Calculated properties

r²SCAN gives the ruthenium aluminum silicide Ru4AlSi3 (space group R-3m) a theoretical density of 8.58 g/cc, an energy relative to competing phases of -8 meV atom⁻¹, an atomization energy per atom of 6.08 eV per atom and an electronic DOS g(EF) of 0.17 per eV per atom.
r²SCAN gives the calcium magnesium cadmium oxide CaMgCd2O4 (space group Pmn21) a theoretical density of 4.81 g/cc, an energy relative to competing phases of 118 meV atom⁻¹ and an atomization energy per atom of 4.23 eV per atom.
r²SCAN+rVV10 gives the sodium lanthanum oxide Na2LaO2 (space group P-3m1) a theoretical density of 3.56 g/cc, an energy relative to competing phases of 69 meV atom⁻¹, an atomization energy per atom of 4.71 eV per atom and an electronic DOS g(EF) of 0.10 per eV per atom.
r²SCAN+rVV10 gives alpha-niobium(IV) oxide a theoretical density of 5.91 g/cc, an energy relative to competing phases of -37 meV atom⁻¹ and an atomization energy per atom of 6.97 eV per atom. In the lab, it shows a density of 5.9 g/cm³ (X-ray) and a cohesive energy of 6.9272 eV per atom (tetragonal, 0 K).
PBEsol gives the lutetium copper tantalum oxide LuCu6Ta7O22 (space group C2) a theoretical density of 8.50 g/cc and an energy relative to competing phases of 87 meV atom⁻¹.
r²SCAN predicts that gallium(III) arsenate (GaAsO4) (space group Cmmm) has a theoretical density of 6.06 g/cc, an energy relative to competing phases of 34 meV atom⁻¹ and an atomization energy per atom of 4.46 eV per atom. Experimentally, GaAsO4 (hexagonal, P3121) has a density of 4.2 g/cm³ (calculated from X-ray cell).
r²SCAN gives the protactinium osmium antimonide PaOsSb (space group F-43m) a theoretical density of 12.67 g/cc, an energy relative to competing phases of 40 meV atom⁻¹ and an atomization energy per atom of 6.12 eV per atom.
r²SCAN+rVV10 gives the sodium palladium phosphide Na2PdP2 (space group Cmcm) a theoretical density of 3.42 g/cc, an energy relative to competing phases of 65 meV atom⁻¹ and an atomization energy per atom of 3.28 eV per atom.
r²SCAN+rVV10 predicts that the tantalum iridium antimonide Ta9IrSb2 (space group P42/mmc) has a theoretical density of 16.07 g/cc, an energy relative to competing phases of 72 meV atom⁻¹, an atomization energy per atom of 7.59 eV per atom and an electronic DOS g(EF) of 0.80 per eV per atom.
r²SCAN predicts that intermetallic YPb3 (space group Pm-3m) has a theoretical density of 10.28 g/cc, an energy relative to competing phases of 17 meV atom⁻¹, an atomization energy per atom of 3.51 eV per atom and an electronic DOS g(EF) of 0.66 per eV per atom.
r²SCAN gives disilver hydrogen phosphate (Ag2HPO4) (space group Pmn21) a theoretical density of 5.20 g/cc, an energy relative to competing phases of 56 meV atom⁻¹ and an atomization energy per atom of 4.16 eV per atom.
r²SCAN predicts that intermetallic MnNiSn (space group F-43m) has a theoretical density of 7.52 g/cc, an energy relative to competing phases of -5 meV atom⁻¹, an atomization energy per atom of 3.91 eV per atom and an electronic DOS g(EF) of 0.60 per eV per atom.
PBEsol gives Zr3B4Se (space group P-6m2) a theoretical density of 6.76 g/cc, an energy relative to competing phases of 43 meV atom⁻¹ and an electronic DOS g(EF) of 0.12 per eV per atom.
r²SCAN gives Zr3NiRuRhIn3 (space group P-6) a theoretical density of 8.76 g/cc, an energy relative to competing phases of 54 meV atom⁻¹ and an electronic DOS g(EF) of 0.76 per eV per atom.
r²SCAN gives Ga2Al3SI9 (space group P1) a theoretical density of 3.48 g/cc, an energy relative to competing phases of 18 meV atom⁻¹ and an atomization energy per atom of 2.76 eV per atom.
r²SCAN gives the cesium vanadium sulfide CsVS2 (space group I-42d) a theoretical density of 3.46 g/cc, an energy relative to competing phases of 117 meV atom⁻¹, an atomization energy per atom of 4.10 eV per atom and an electronic DOS g(EF) of 0.12 per eV per atom.